Compound; Symmetry; System; Method; Remark; Result
orthorhombic ordered Hf0.25Ti0.75O2; No. 21; -; GGA-PBEsol; -; "mean electronic relative permittivity 5.988; long-wavelength refractive index (mean over directions) 2.447"
monoclinic MoW3TeSe7; No. 6; +3% biaxial (001) strain at constant perpendicular cell length; GFN1-xTB (tight binding); doubtful: it relaxed to a cell whose proportions differ from the given one's by over 8%; calculated band gap 0.0 eV
Al4HfZrC5; R3m; -; SevenNet-l3i5 (machine-learned potential); without LO-TO splitting; highest zone-center phonon frequency 758 cm⁻¹
NaPbV2F9; C2/c; -; PBE+U; -; "lattice constant a 7.347 Å; lattice constant b 12.77 Å; lattice constant c 7.795 Å; β of the conventional cell 92.10 °"
tetragonal CuCo4Ta2Ti3; No. 99; at the lattice parameters of Ti3Ta2Ru4Cu; r²SCAN; -; net magnetic moment 0.5 μB per atom
Pt2Mo-type Ni2V; No. 71; uniaxially strained by +1% along [100]; GGA-PBEsol; -; lowest optical phonon at the zone centre (negative if imaginary) 192.6 cm⁻¹
KAgBr2; P-3m1; +1.5% biaxial strain in the (0001) plane; GGA-PBEsol; -; "energy relative to the unstrained cell 1.670 meV/atom; mean in-plane stress, positive in tension 0.663 GPa"
monoclinic In4AuCo7; No. 10; -; DFT-LDA; -; "density of states within about 0.4 eV of the Fermi level 1.301 states/eV per atom; spin polarisation near the Fermi level -53.63 %; largest spin moment on one atom 1.755 μB"
Sr2ZrTiO6; Fm-3m; -; DFT-LDA; -; static dielectric constant 327
hexagonal ordered W0.5Mo0.5Co3; No. 187; +1% (0001) biaxial strain; RPBE; -; net magnetic moment 0.2 μB per atom
monoclinic Ba2Sb2O5; No. 14; -; SevenNet-l3i5 (machine-learned potential); -; lowest optical phonon at the zone centre (negative if imaginary) 44.30 cm⁻¹
MnFePt6; P4/mmm; -; PET-OMat-S (machine-learned potential); -; lowest optical phonon at the zone centre (negative if imaginary) 75.71 cm⁻¹